Computed values

## LuIr3Te6 (R-3)
r2SCAN+D4 results
formation energy per atom: -0.56 eV per atom

## 27R-SiC (R3m)
DFT (PBE) results
formation energy per atom: -0.20 eV per atom
measured: SiC (phase not stated): formation enthalpy -65.3 kJ/mol (298 K, marked uncertain)